Simulation summary

[r²SCAN] Au₄MgSi₃Y₂ [P4̄m2]: unscreened Drude plasma energy = 4.20 eV, minimum unscreened plasma energy over polarizations = 3.83 eV, lowest volume plasmon energy Ep = 14.35 eV, solar-weighted absorptance of an optically thick sample = 45 %, T_vis of a 10 nm film = 27 %, width of the energy range where the principal components of Re ε differ in sign = 0.00 eV
[r²SCAN] BiIn₄Mg₅ [P4/mmm]: unscreened Drude plasma energy = 8.40 eV, minimum unscreened plasma energy over polarizations = 7.08 eV, lowest volume plasmon energy Ep = 11.70 eV, plasmonic figure of merit −ε′/ε″ at 633 nm = 1.3, solar-weighted absorptance of an optically thick sample = 14 %, T_vis of a 10 nm film = 20 %
[r²SCAN] Ag₂AlPd₂Sr [Cmmm]: unscreened Drude plasma energy = 5.66 eV, minimum unscreened plasma energy over polarizations = 4.55 eV, plasmonic figure of merit −ε′/ε″ at 633 nm = 0.56, solar-weighted absorptance of an optically thick sample = 33 %, T_vis of a 10 nm film = 36 %, width of the energy range where the principal components of Re ε differ in sign = 0.00 eV
[r²SCAN] Sb₃Sn₃Zr₁₀ [P6̄2m]: unscreened Drude plasma energy = 2.47 eV, minimum unscreened plasma energy over polarizations = 1.57 eV, lowest volume plasmon energy Ep = 16.80 eV, solar-weighted absorptance of an optically thick sample = 47 %, T_vis of a 10 nm film = 26 %, width of the energy range where the principal components of Re ε differ in sign = 0.00 eV
[r²SCAN] Ca₂Ge₃Pt₄ [Cmce]: unscreened Drude plasma energy = 4.10 eV, minimum unscreened plasma energy over polarizations = 4.01 eV, lowest volume plasmon energy Ep = 13.95 eV, plasmonic figure of merit −ε′/ε″ at 633 nm = 0.43, solar-weighted absorptance of an optically thick sample = 38 %, T_vis of a 10 nm film = 34 %
[r²SCAN] Al₃Li₄Zn [P4̄m2]: unscreened Drude plasma energy = 5.47 eV, minimum unscreened plasma energy over polarizations = 5.37 eV, lowest volume plasmon energy Ep = 1.42 eV, width of the transparent region above the plasmon frequency = 0.00 eV, solar-weighted absorptance of an optically thick sample = 42 %, T_vis of a 10 nm film = 17 %
[r²SCAN] LuNbOs₂ [P4/mmm]: unscreened Drude plasma energy = 4.03 eV, minimum unscreened plasma energy over polarizations = 3.74 eV, lowest volume plasmon energy Ep = 14.55 eV, solar-weighted absorptance of an optically thick sample = 46 %, T_vis of a 10 nm film = 13 %, width of the energy range where the principal components of Re ε differ in sign = 0.00 eV
[r²SCAN] AsC₂TeTi₄ [P6̄m2]: unscreened Drude plasma energy = 3.29 eV, minimum unscreened plasma energy over polarizations = 2.41 eV, lowest volume plasmon energy Ep = 20.12 eV, solar-weighted absorptance of an optically thick sample = 48 %, T_vis of a 10 nm film = 31 %, width of the energy range where the principal components of Re ε differ in sign = 0.00 eV
[r²SCAN] BCo₄U [P6/mmm]: unscreened Drude plasma energy = 3.29 eV, minimum unscreened plasma energy over polarizations = 2.79 eV, lowest volume plasmon energy Ep = 15.80 eV, solar-weighted absorptance of an optically thick sample = 38 %, T_vis of a 10 nm film = 15 %, width of the energy range where the principal components of Re ε differ in sign = 0.00 eV
[r²SCAN] AuCuPd₂ [P4/mmm]: unscreened Drude plasma energy = 6.38 eV, minimum unscreened plasma energy over polarizations = 5.87 eV, plasmonic figure of merit −ε′/ε″ at 633 nm = 0.58, solar-weighted absorptance of an optically thick sample = 34 %, T_vis of a 10 nm film = 30 %, width of the energy range where the principal components of Re ε differ in sign = 0.00 eV
[r²SCAN] AlPd₆Sb₂ [P6̄2m]: unscreened Drude plasma energy = 3.86 eV, minimum unscreened plasma energy over polarizations = 3.79 eV, lowest volume plasmon energy Ep = 14.96 eV, plasmonic figure of merit −ε′/ε″ at 633 nm = 0.01, solar-weighted absorptance of an optically thick sample = 41 %, T_vis of a 10 nm film = 20 %
[r²SCAN] NiRh₃ [P4/mmm]: unscreened Drude plasma energy = 6.38 eV, minimum unscreened plasma energy over polarizations = 5.07 eV, lowest volume plasmon energy Ep = 8.81 eV, plasmonic figure of merit −ε′/ε″ at 633 nm = 1.0, solar-weighted absorptance of an optically thick sample = 19 %, T_vis of a 10 nm film = 11 %
[r²SCAN] Ag5In2Sn [I4/mmm]: unscreened Drude plasma energy = 7.05 eV, minimum unscreened plasma energy over polarizations = 6.51 eV, lowest volume plasmon energy Ep = 9.74 eV, plasmonic figure of merit −ε′/ε″ at 633 nm = 1.1, solar-weighted absorptance of an optically thick sample = 20 %, T_vis of a 10 nm film = 21 %
[r2SCAN+rVV10] Ag₄Ge₂Te₅ [R3̄m]: unscreened Drude plasma energy = 2.54 eV, minimum unscreened plasma energy over polarizations = 1.37 eV, lowest volume plasmon energy Ep = 4.56 eV, width of the transparent region above the plasmon frequency = 0.00 eV, solar-weighted absorptance of an optically thick sample = 46 %, T_vis of a 10 nm film = 16 %
[r²SCAN] Cu₄Ge₄Y₃ [Immm]: unscreened Drude plasma energy = 3.62 eV, minimum unscreened plasma energy over polarizations = 2.91 eV, lowest volume plasmon energy Ep = 15.24 eV, solar-weighted absorptance of an optically thick sample = 48 %, T_vis of a 10 nm film = 40 %, width of the energy range where the principal components of Re ε differ in sign = 0.00 eV
[r²SCAN] AsCV₃ [Cmcm]: unscreened Drude plasma energy = 3.48 eV, minimum unscreened plasma energy over polarizations = 3.02 eV, plasmonic figure of merit −ε′/ε″ at 633 nm = 0.12, solar-weighted absorptance of an optically thick sample = 41 %, T_vis of a 10 nm film = 22 %, ⟨ε2^inter⟩ (800–2500 nm) = 44